Calculated properties

Task: estimate the r2SCAN+rVV10 shifted to the HSE06 gap result for Tl3AgTe2 [P21/c, monoclinic].
Answer: refractive index at long wavelengths 3.90, electronic permittivity 15.2, refractive index at 589 nm 4.80, birefringence at long wavelengths 0.133, birefringence at 589 nm 0.934 and onset of direct absorption at 1 per μm 1.25 eV